First-principles data

- MgGa8V7O24 [P-3m1, #164]: r2SCAN+U mass per unit volume 5.31 g/cm^3, decomposition energy ΔEd (compound minus competing phases) 66 meV/atom
- HfMn3 [P3m1, #156]: GGA-PBEsol mass per unit volume 11.00 g/cm^3, decomposition energy ΔEd (compound minus competing phases) 43 meV/atom, density of states at the Fermi level 1.32 per eV per atom
- Cs3MnCl5 [I4/mcm, #140]: r2SCAN+U+rVV10 mass per unit volume 3.44 g/cm^3, decomposition energy ΔEd (compound minus competing phases) 18 meV/atom [measured: density 3.35 g/cm³ (Cs3CoCl5 type, directly measured)]
- Cs3Pd2Hg7 [I4/mmm, #139]: r²SCAN mass per unit volume 7.77 g/cm^3, decomposition energy ΔEd (compound minus competing phases) 12 meV/atom, cohesive energy of the solid 1.42 eV/atom, density of states at the Fermi level 0.33 per eV per atom
- disodium dimolybdate [P-1, #2]: r²SCAN mass per unit volume 4.02 g/cm^3, decomposition energy ΔEd (compound minus competing phases) 23 meV/atom, cohesive energy of the solid 5.21 eV/atom [measured: Na2Mo2O7 (orthorhombic, Cmce): density 3.53 g/cm³]
- Sr7CoRh8Te8O48 [P1]: r²SCAN mass per unit volume 5.44 g/cm^3, decomposition energy ΔEd (compound minus competing phases) 36 meV/atom, cohesive energy of the solid 4.52 eV/atom
- CuHg2InSe4 [Cm, #8]: r2SCAN+rVV10 mass per unit volume 7.03 g/cm^3, decomposition energy ΔEd (compound minus competing phases) 32 meV/atom, cohesive energy of the solid 2.75 eV/atom
- aluminium monotelluride [P6_3/mmc, #194]: optB86b-vdW mass per unit volume 4.09 g/cm^3, decomposition energy ΔEd (compound minus competing phases) -9 meV/atom